Calculated properties

1. CsCl-type IrLu, structure optimized with r2SCAN: hybrid DFT (HSE06) ρ₀λ figure of merit in the constant-mean-free-path approximation 21.9 ×10⁻¹⁶ Ω m²
2. amorphous indium gallium zinc oxide with an atomic ratio of In:Ga:Zn = 1:1:2, In atom (neighbours O at 2.09, 2.11, 2.30 and 2.37 Å; nearest metal Zn at 3.02 Å; 1.94 Å from the defect) with the most spin in its sphere at an O vacancy holding one H (charge 0; as H on metal; the missing O was bonded to 2 In and 2 Zn; nearest metals In at 1.9 Å, Zn at 2.0 Å, Zn at 2.2 Å, In at 2.7 Å and Zn at 3.5 Å): HSE06 on r2SCAN geometries (remark: not checked against measurements; a learned potential made the glass; this method's Ga and In couplings were 30 to 70% too small in two measured radicals; the isotropic part lacks core polarization; this form is never the stable one in HSE06) Fermi contact term for ¹¹⁵In 6020 MHz, ¹¹⁵In hyperfine interaction along the principal axis of weakest coupling 5905 MHz, principal value of A(¹¹⁵In) with the second-largest magnitude 5907 MHz, largest-magnitude eigenvalue of the In-115 hyperfine matrix 6248 MHz
3. solution-phase reaction H₂O + SiH(OH)(SiH₃)₂ → SiH(OH)₂(SiH₃) + SiH₄ (solvent: water), 1 M undissociated species in pure water, implicit solvent only: LC-ωPBE-D3(BJ)/SMD//B3LYP-D4 (remark: checked against only a few measurements) Gibbs free energy change for the reaction at 25 °C -95.6 kJ mol⁻¹
4. CHCHC(a) → CHC(a) + CH(a), Al₃Sc(111), Al/Sc termination: optB88-vdW//rev-vdW-DF2 (remark: the same calculation in rev-vdW-DF2 missed its lab check; the saddle has no imaginary mode on a rigid slab) reaction barrier measured from the adsorbed reactant 1.38 eV
5. monoclinic ordered Hf₀.₅Zr₀.₅O₂ (space group Pc, no. 7), Ti_{Hf}, polar orthorhombic polymorph, (001) planes occupied alternately by hafnium and zirconium, defect with net charge -1, electron spin 1/2 and symmetry close to C1: DD-PBE0 on HSE06 geometries spin population summed over all Hf atoms 0.00 electrons, spin population summed over all O atoms 0.07 electrons, spin population summed over all Ti atoms 0.90 electrons, spin population summed over all Zr atoms 0.02 electrons
6. Si–Si oxidation by HO₂⁻(aq) in silicon modeled as the Si(SiH₃)F₂-SiH₃ cluster, 3 additional explicit water molecules, 1 M etchant, stepwise oxidation: PBE0-D3(BJ)/SMD//B3LYP-D4 (remark: this method missed its lab check; no saddle was found, so a constrained structure stands in for it) free energy of the Si–O bond-forming transition state TS1 relative to the isolated reactants at 25 °C 24.4 kJ mol⁻¹
7. BN (space group F-43m), C on B's site next to interstitial H, in its lowest form at each charge: hybrid DFT (HSE06) (remark: not checked against measurements) change in defect formation energy at -1.5% volumetric strain under hydrostatic deformation, charge state 0 182 meV, change in defect formation energy at +1.5% volumetric strain under hydrostatic deformation, charge state 0 -179 meV, formation energy shift for q = 0 under -2% in-plane biaxial strain on (001), energetically preferred orientation 364 meV, formation energy shift for q = 0 under +2% in-plane biaxial strain on (001), energetically preferred orientation -385 meV, formation enthalpy change of the defect in charge state 0 with uniaxial loading along [110] to -1% strain, preferred orientation -34 meV, formation enthalpy change of the defect in charge state 0 with uniaxial loading along [110] to +1% strain, preferred orientation -226 meV
8. dissociative attachment process e + TaF(NH₂) → F + Ta(NH₂)⁻ in the gas phase: PBE0-D3(BJ)//ωB97X-D3(BJ) (remark: not checked against measurements; a ground state's spin is unsure) thermodynamic threshold energy at 0 K 6.15 eV